Simulation summary

According to DFT (PBEsol), WC-type NbN in No. 187 (+1% [11-20] uniaxial strain) (remark: doubtful) has an electron-phonon coupling parameter of 0.102 and a mean free path of electrons at room temperature of 20.70 nm. When unstrained NbN (phase not stated) is measured, the electron–phonon coupling constant is 0.95 (femtosecond pump-probe reflectivity). At the DFT (PBEsol) level, rock-salt HfN in No. 225 (remark: doubtful) shows an electron-phonon coupling parameter of 0.721.